First-principles data

[GGA-PBEsol] Ba2Sr2AsSbCl2 (P2/m): bulk modulus K = 26 GPa
[HSE] CrGe4 (Im-3m): bulk modulus K = 69 GPa
[GGA-PBEsol] GaAlB2Sb4 (Cm): bulk modulus K = 72 GPa
[SevenNet-l3i5 (machine-learned potential)] Rb2MnGeS4 (I-42m): bulk modulus K = 20 GPa
[GGA-PBEsol] Ti3CN2 (Immm): bulk modulus K = 290 GPa
[r²SCAN] Hf4PdAl (I422): bulk modulus K = 128 GPa
[PET-OMAD-S (machine-learned potential)] In3P2As (C222): bulk modulus K = 61 GPa
[GGA-PBEsol] NaCu2PSe2S2 (Fmm2): bulk modulus K = 59 GPa
[PET-OMat-S (machine-learned potential)] Co2FeSn (P4/mmm): bulk modulus K = 148 GPa
[GGA-PBEsol] HfRhCuSn (F-43m): bulk modulus K = 170 GPa
[CAM-B3LYP] RbMgH2F (P4/mmm): bulk modulus K = 47 GPa
[GGA-PBEsol] BaHfBi2 (R-3m): bulk modulus K = 49 GPa